Computed values

[PBEsol] La₄Ti₃O₁₂ (R-3), (0001) biaxial strain, ε∥ = -2.25%, ε⊥ = 0: elastic strain energy = 17.69 meV/atom, avg. in-plane stress (+ = tension) = -10.53 GPa
[rigid-ion Morse (force field)] periclase (magnesium oxide), under biaxial strain of +1.6% in the (111) plane: elastic strain energy = 5.031 meV/atom, avg. in-plane stress (+ = tension) = 5.149 GPa